transition-state theory on optB88-vdW//r²SCAN+rVV10 gives pentakis(dimethylamido)tantalum adsorbed on a full inhibitor layer of (dimethylamino)trimethylsilane (bound by SiMe3(NMe2) + H* → SiC3H9* + C2H7N; 0.7 per nm²) on SiOCH model surface of methylated a-SiO2 (2.8 Si-CH3/nm², 1.4 OH/nm²) (1.45 nm² supercell, gas pressure 10 Pa) (remark: not checked against measurements; one patch of a glass that a learned potential made; the slab may have a lower form; with estimated vibrations) a log10(equilibrium coverage) of the molecularly adsorbed species at 250 °C, as a fraction of sites and with reactions neglected of -5.9.